Simulation summary

| Compound | Case | Method | Remark | Segregation energy from the fifth atomic layer to the second atomic layer (negative if favourable) [eV] |
|---|---|---|---|---|
| H-passivated 4H-SiC(11-20) | neutral N atom on C's site, 1.07 nm² cell | HSE06-D3(BJ)//r2SCAN+rVV10 | r2SCAN+rVV10 missed its lab check; includes a rearrangement of the surface; its electronic state is in doubt; may include the trapping of the dopant's carrier | 0.13 |